Relaxed structures from a DFT study of the aqueous cleavage of the Si-N bond of Si(CH3)(OH)2-NHSiH3 (a cluster model of SiCN) by two HF; 3 further explicit waters, its parts already together

They can include metastable forms and fragments. Learned potentials proposed many of the starting structures.

The reactants' complex (1 C, 2 F, 17 H, 1 N, 5 O and 2 Si atoms, singlet), relaxed in B3LYP-D4 in a continuum of water:
28
pbc="F F F"
C -2.925 0.381 -1.915
Si -1.589 -0.113 -0.762
O -2.2 -0.771 0.587
O -0.43 -0.959 -1.515
N -0.717 1.43 -0.216
Si 0.464 2.198 -1.38
F -0.717 -1.476 2.579
F 0.566 -3.289 1.941
O 0.69 0.762 2.062
O 1.599 -2.074 -0.293
O 3.085 0.006 0.828
H -2.513 0.876 -2.807
H -3.489 -0.508 -2.241
H -3.626 1.073 -1.422
H -1.634 -1.061 1.357
H 0.345 -1.384 -1.026
H -1.42 2.125 0.078
H 1.681 1.369 -1.338
H -0.174 2.196 -2.71
H 0.705 3.567 -0.883
H -0.185 1.203 0.683
H -0.024 -2.478 2.253
H 0.246 -0.071 2.343
H 1.567 0.488 1.715
H 1.271 -2.573 0.485
H 2.168 -1.366 0.085
H 3.373 0.669 0.18
H 3.882 -0.219 1.334

The products' complex (1 C, 2 F, 17 H, 1 N, 5 O and 2 Si atoms, singlet), relaxed in B3LYP-D4 in a continuum of water:
28
pbc="F F F"
C -0.349 2.007 -3.185
Si -0.865 1.441 -1.515
O -1.234 -0.138 -1.533
O 0.272 1.868 -0.426
N 1.732 -1.069 1.07
Si 2.643 -0.662 -0.459
F -2.242 -1.429 0.377
F -2.23 2.238 -1.088
O 0.152 1.036 2.108
O -2.332 0.124 2.423
O -0.222 -2.994 0.732
H -0.137 3.088 -3.182
H -1.137 1.809 -3.928
H 0.565 1.479 -3.501
H 2.36 -1.388 1.819
H 1.023 -1.846 0.92
H 1.19 -0.265 1.47
H 3.63 -1.748 -0.616
H 1.657 -0.651 -1.549
H 3.288 0.644 -0.236
H 0.191 1.62 0.532
H 0.429 1.621 2.829
H -1.647 -0.627 -0.749
H -0.772 0.724 2.324
H -2.471 -0.422 3.211
H -2.342 -0.513 1.649
H -1.035 -2.43 0.578
H -0.117 -3.52 -0.075

An intermediate (1 C, 2 F, 17 H, 1 N, 5 O and 2 Si atoms, singlet), relaxed in B3LYP-D4 in a continuum of water:
28
pbc="F F F"
C -1.729 -1.511 1.943
Si -0.773 -0.985 0.429
O 0.28 -2.079 -0.307
O -0.7 0.622 -0.033
N 0.89 -0.488 1.567
Si 0.768 1.02 2.535
F -2.043 -1.349 -0.66
F 0.205 2.051 -3.44
O -2.189 1.62 -2.103
O 2.516 -1.067 -1.61
O 1.443 1.416 -1.498
H -1.144 -1.561 2.872
H -2.567 -0.813 2.105
H -2.168 -2.505 1.761
H -0.158 -2.635 -0.969
H -1.355 0.922 -0.712
H 1.692 -0.42 0.928
H 1.212 2.142 1.688
H 1.657 0.887 3.713
H -0.628 1.184 2.982
H 1.101 -1.296 2.163
H -2.621 2.465 -1.905
H -1.421 1.853 -2.666
H 1.75 -1.515 -1.179
H 0.784 1.764 -2.614
H 2.578 -1.461 -2.493
H 0.71 1.191 -0.867
H 1.911 0.547 -1.629
